{"compound": "monoclinic (P21/c) HfO2 with Sc on 6.25% of the cation sites and H on 3.12% of the anion sites", "system": "stress-free, one quasi-random Hf30Sc2O62H2 cell", "method": "r2SCAN+rVV10", "remark": "not checked against measurements", "shortest pseudocubic lattice parameter [Å]": 5.096, "intermediate pseudocubic lattice parameter [Å]": 5.168, "maximum pseudocubic lattice parameter [Å]": 5.266}
{"compound": "surface reaction CoCl₂* + Si* ⟶ CoCl* + SiCl* over Si-terminated CoSi₂(111) with 16.1 nm⁻² of preadsorbed Si", "system": "A = 1.12 nm²", "method": "optB88-vdW//rev-vdW-DF2", "remark": "the same calculation in rev-vdW-DF2 missed its lab check on clean surfaces' barriers; it may split as it lands; the barrier may be too low, as DFT didn't follow the whole path; DFT didn't follow the whole path", "activation energy Ea (reference: reactants adsorbed separately) [eV]": 0.26}
{"compound": "free-standing (101) slab of polar orthorhombic (Pca21) Hf₀.₅Zr₀.₅O₂ with 8 cation layers", "system": "spontaneous polarization along c, Hf and Zr on alternating atomic planes, 2 F⁻ per 37 Å² added at the positive surface with an equal number of O exchanged for F at the negative one", "method": "PBEsol on r2SCAN+rVV10 geometries", "remark": "not checked against measurements; includes the effect of the field from its faces' net charge; the bare film is only metastable; it may have no barrier to the lower form; only metastable", "per-pair energy of placing charges on the bare film's surfaces by reaction with HF and elimination of H₂O (negative means energetically favourable) [eV]": -2.563}
{"compound": "protolytic elimination of HBr from ScBr₃ + CH₃CH₂OH to form Sc(CH₃CH₂O)Br₂ in the gas phase", "method": "PW6B95-D3(BJ)//ωB97X-D3(BJ)", "remark": "the same calculation in ωB97M-V missed its lab check on transition metals' reaction enthalpies", "molar reaction enthalpy ΔrH at T = 298 K [kJ/mol]": 8.2}
{"compound": "TiC", "space_group": "Fm-3m", "system": "Fe migration by the vacancy mechanism, on C's site, paired with a vacancy of C, rich limits set by the pure elements or spontaneous vacancies, ignoring other compounds", "method": "optB86b-vdW on r2SCAN geometries", "remark": "the same calculation in r2SCAN missed its lab check; a lower path may be missing; diffusion in real samples may be far faster", "activation energy of diffusion with equilibrium vacancies, Ti-rich [eV]": 1.89, "activation energy of diffusion with equilibrium vacancies, C-rich [eV]": 2.75}
{"compound": "polar orthorhombic (Pca21) Hf₀.₅Zr₀.₅O₂ with Ca on 6.25% of the cation sites and compensating vacancies on 3.12% of the O sites", "system": "-2% biaxially strained (111) film, disorder represented by a single Hf₁₅Zr₁₅Ca₂O₆₂ SQS, concerted polarization flip, polar and spacer layers exchanging roles", "method": "r2SCAN+rVV10", "average anion displacement relative to the cations [Å]": 0.532, "Z* of an anion averaged over its travel [e]": -1.98}
{"compound": "SiO₂(101) (α-cristobalite, 4.9 single silanols/nm²)", "system": "loss peak (mostly the O-H stretch of hydrogen-bonded OH bonded to Si) in the infrared difference spectrum (after less before, reacting groups only, field normal to the surface, 20 cm-1 line width) of the step O-MoOCl3* + H2O → O-MoOCl2(OH)* + HCl (earlier: MoOCl4 binds at O-H and loses Cl as HCl), simulation cell of 1.6 nm²", "method": "r2SCAN+rVV10", "remark": "not checked against measurements; the product may have lower forms", "IR band strength lost per cell, taken as that of one line with the same peak amplitude [km/mol]": 53}
{"compound": "amorphous mixed oxide of indium, gallium and zinc in the atomic proportions 1:3:6", "system": "Ga atom (bonded to 4 O; 3.42 Å from the defect) at an O vacancy holding one H (charge +1; as H on metal; the missing O was bonded to 1 Ga and 3 Zn; nearest metals Ga at 1.8 Å, Zn at 2.0 Å, Zn at 2.3 Å, Zn at 2.8 Å and Ga at 3.4 Å)", "method": "LAK on r2SCAN geometries", "remark": "such values missed their lab check; a learned potential made the glass; the sign means little, as η is near 1", "⁷¹Ga NMR quadrupolar coupling parameter C_Q [MHz]": -7.6}
{"compound": "monoclinic Ga₂O₃", "system": "Niᵢ center, defect charge +2, spin magnetic moment 2 μB", "method": "HSE06", "on-site force constant of Ni along the softest direction [eV/Å²]": 13.6, "on-site force constant of Ni along the intermediate principal axis [eV/Å²]": 17.0, "maximum principal value of the onsite force-constant tensor Φii of the nickel atom [eV/Å²]": 22.8}
{"compound": "V_O near the interfaces of a Hf₀.₅Zr₀.₅O₂/SiO₂ bilayer on Si(001)", "system": "Si(001)/a-SiO₂, lower interface (#4), 2.6 Å into the SiO₂, bonded to 2 Si", "method": "HSE06", "remark": "one site in one model; shallow levels aren't counted; includes a wider rearrangement of the stack", "thermodynamically stable charge state with the Fermi level at the Si valence band maximum [e]": 2, "equilibrium charge state at EF = EC in Si [e]": 0.00}
{"compound": "bare Ru(0001)", "system": "one impact of a neutral 25 eV Ar atom, incident along the normal, on a line that passes 1.49 Å from Ru at the top and 1.54 Å from Ru at the top, slab at 0 K, at the moment of the greatest force on the projectile", "method": "r2SCAN", "remark": "not checked against measurements; one trajectory, not a mean", "P.E. w.r.t. the resting slab and a non-interacting projectile [eV]": 16.02}
{"compound": "Si-F acid hydrolysis of Si(SiH₃)₃-F with H₃O⁺ (halogen-etched Si cluster model, aqueous)", "system": "6 additional explicit water molecules, 1 M etchant, associative pathway, not the lowest path found", "method": "PBE0-D3(BJ)/SMD//B3LYP-D4", "remark": "this method missed its lab check; rough, as a constrained structure stands in for a saddle; probably too high, as the hydronium must stay beside the bond", "Δ‡G at 25 °C (greatest increase from the reactants or any preceding local minimum) [kJ/mol]": 70.8}
{"compound": "monoclinic ZrO2", "space_group": "P21/c", "system": "Os on Zr's site, charge +2, spin 1, about C1 symmetry, nucleus: Os with 7 O at 1.88 to 2.10 Å, part of the defect and with the most spin", "method": "PBEsol on HSE06 geometries", "atomic spin population (Voronoi partitioning) [electrons]": 1.182}
{"compound": "initially bare Mo(100), then modified (added F: 2.5 per nm²)", "system": "recoil ejection of F from the surface, kick along the outward normal to the F atom, which has 2 F-Mo bonds to the surface and is outermost, 0.79 nm² cell at 0 K", "method": "r2SCAN+rVV10 on r2SCAN geometries", "remark": "the same calculation in r2SCAN missed its lab check on differences between elements' cohesive energies", "vertical dissociation energy for removing a neutral fluorine atom at fixed geometry [eV]": 5.66}
{"compound": "(0001) surface of β-Si₃N₄ bearing 6.0 NH₂ and 6.0 NH per square nanometer", "system": "band of the symmetric N-H stretch of NH2 bonded to Si (one mode per cell) at the reacting site after the step N-H* + HfCl4 → N-HfCl3* + HCl, simulation cell of 1.5 nm²", "method": "PBEsol", "remark": "the product may have lower forms", "average length of the stretching bonds [Å]": 1.019}
{"compound": "indium gallium oxide (amorphous, 1 In per 1 Ga)", "system": "In atom (bonded to 6 O; 2.24 Å from the defect) at an O vacancy (charge +2; the missing O was bonded to 1 In and 2 Ga; nearest metals In at 2.2 Å, Ga at 2.4 Å, Ga at 2.8 Å, In at 2.9 Å and In at 3.4 Å)", "method": "LAK on r2SCAN geometries", "remark": "such values missed their lab check, which had only other elements; a learned potential made the glass; includes a lasting rearrangement of the glass", "¹¹⁵In quadrupolar coupling constant C_Q [MHz]": 216}
{"compound": "cubic Y₂O₃", "system": "N(O)-N(O) pair, lowest formation energy configuration for each q", "method": "r2SCAN", "remark": "depends on the cell's size; not checked against measurements", "relaxation volume at charge +4, Fermi level at the top of the valence band [Å³]": 14.6, "trace of the relaxation volume tensor for q = +4, EF at the CBM [Å³]": 32.0, "minimum dE_f/dε over defect orientations for biaxial tensile strain in the (001) plane, q = +4, EF at the VBM [meV/%]": -193, "biaxial strain coefficient of the defect formation energy ((001) plane, tensile positive), highest value over all orientations, charge state +4, Fermi energy at the valence-band edge [meV/%]": -98, "strain derivative of the defect formation energy for uniaxial stress along [110] (tensile strain positive), charge state +4, EF at the VBM, minimum over defect orientations [meV/%]": -116, "formation energy change per unit tensile strain under [110] uniaxial stress, highest value over orientations, q = +4, EF at the valence band maximum [meV/%]": 3}
{"compound": "SiH₃N(CH₃)₂ adsorbed on Ti₅Si₃(0001) exposing both Si and Ti atoms", "method": "r2SCAN+rVV10//rev-vdW-DF2", "remark": "the same calculation in rev-vdW-DF2 missed its lab check; run without spin, with rev-vdW-DF2's change with spin added; the program warned about an electronic state", "E_ads (negative if bound) [eV]": -3.24, "energy of formation from CH₄(g), NH₃(g), SiH₄(g) and H₂(g) [eV]": -1.38}
{"compound": "reaction Hf(NH3)Cp2Cl2* → HfCp2Cl2* + NH3* on Hf/N-terminated HfN(100)", "method": "rev-vdW-DF2", "remark": "this method missed its lab check; only an estimate, as no saddle converged", "forward activation barrier from the adsorbed reactant [eV]": 0.07}
{"compound": "H-Si(100)(2×1) with one Si-H bond on each dimer atom", "system": "one impact of a neutral 15 eV Ar atom, impact along the surface normal, aimed at 0.1 Å from the centre of the broadest gap between the top-lying atoms, b = 1.91 Å relative to Si 1.2 Å below the top and b = 0.15 Å relative to Si 2.5 Å below the top, slab at 0 K, at the peak of the force on the projectile", "method": "RPBE on r2SCAN geometries", "remark": "not checked against measurements; one trajectory, not a mean", "P.E. w.r.t. the resting slab and a non-interacting projectile [eV]": 9.82}
{"compound": "4H-SiC", "space_group": "P63mc", "system": "interstitial Al, 4H polytype, charge +1, no free-carrier scattering, 1e20 defects/cm³", "method": "HSE06 (partly with r2SCAN force constants) + T-matrix and Boltzmann transport", "remark": "the same calculation in r2SCAN missed its lab check on dopants that give free carriers; the defect's scattering is probably a little low; from a small supercell, whose images affect the defect strongly", "average rate of phonon scattering by defects at 2 THz [ns⁻¹]": 0.30, "average rate of phonon scattering by defects at 3 THz [ns⁻¹]": 1.8, "average rate of phonon scattering by defects at 4 THz [ns⁻¹]": 8.2, "average rate of phonon scattering by defects at 6 THz [ns⁻¹]": 140, "average rate of phonon scattering by defects at 8 THz [ns⁻¹]": 150, "average rate of phonon scattering by defects at 12 THz [ns⁻¹]": 190}
{"compound": "indium zinc oxide (amorphous, 1 In per 3 Zn)", "system": "In atom (bonded to 5 O; to 6 O without the defect; 3.61 Å from the defect) at an O vacancy with one H 3.5 Å away (charge -1; as H on metal; the missing O was bonded to 1 In and 3 Zn; the metals nearest to the vacant site are Zn at 1.5 Å, Zn at 2.0 Å, Zn at 2.1 Å, In at 2.1 Å and In at 3.5 Å)", "method": "LAK on r2SCAN geometries", "remark": "such values missed their lab check, which had only other elements; a learned potential made the glass; it may ionize in a larger cell; metals trap two of the electrons, and in HSE06 such forms are almost never as stable as charge +1", "¹¹⁵In quadrupolar coupling constant C_Q [MHz]": 284}
{"compound": "a-Al₂O₃ on a-In₃GaZn₂O₈", "system": "Al atom (bonded to 5 O at 1.74 to 2.06 Å; 3.5 Å from the defect's centre; 2.1 Å into the amorphous Al2O3 from the interface) at an O vacancy with added S (charge +4; 1.3 Å into the amorphous In3GaZn2O8 from the interface) in a stack", "method": "PBEsol ΔSCF on HSE06 geometries", "remark": "atoms' shifts narrowly missed their lab check; one small model of the interface; includes a wider rearrangement of the stack; atoms move off their sites; the passivant doesn't stay bonded at the defect; the frozen core made Al's shifts 12% off in test molecules", "defect-induced shift in the Al 2p binding energy of the same atom [eV]": 1.14, "Al 2p binding-energy shift excluding final-state screening, vs. the same atom with no defect [eV]": 1.14, "ΔEB^final(Al 2p), screening term only, vs. the same atom without the defect [eV]": 0.00}
{"compound": "gaseous ZrCl(OMe)2", "system": "name: chlorodimethoxozirconium", "method": "G0W0@ωB97X-D3(BJ)//ωB97X-D3(BJ)", "remark": "not checked against measurements", "BE of occupied level 1 (levels counted from the highest, degeneracies grouped) [eV]": 6.7, "BE of occupied level 2 (levels counted from the highest, degeneracies grouped) [eV]": 10.9, "BE of occupied level 3 (levels counted from the highest, degeneracies grouped) [eV]": 11.2, "BE of occupied level 4 (levels counted from the highest, degeneracies grouped) [eV]": 11.4, "BE of occupied level 5 (levels counted from the highest, degeneracies grouped) [eV]": 11.4, "BE of occupied level 6 (levels counted from the highest, degeneracies grouped) [eV]": 11.4}